{"formula": "amorphous phase of In-Ga-Zn-O with 3:2:1 cation stoichiometry", "case": "O atom (bonded to 2 In, 1 Ga and 1 Zn; 3.02 Å from the defect) at interstitial H (charge -1; as H on metal; nearest metals In at 1.9 Å, In at 2.2 Å, In at 2.7 Å, In at 2.8 Å and Ga at 2.9 Å)", "xc": "HSE06 on r2SCAN geometries", "remark": "such values missed their lab check; a learned potential made the glass; usually not the lowest form at this charge", "¹⁷O quadrupole coupling constant (C_Q) [MHz]": 3.94}
{"formula": "amorphous In-Ga-O with In:Ga = 1:5", "case": "O atom (bonded to 3 Ga; 2.65 Å from the defect) at an O vacancy (charge 0; the missing O was bonded to 3 Ga; nearest metals Ga at 1.4 Å, Ga at 1.7 Å, Ga at 2.1 Å, Ga at 3.1 Å and Ga at 3.6 Å)", "xc": "LAK on r2SCAN geometries", "remark": "such values missed their lab check; a learned potential made the glass", "¹⁷O quadrupole coupling constant (C_Q) [MHz]": 3.71}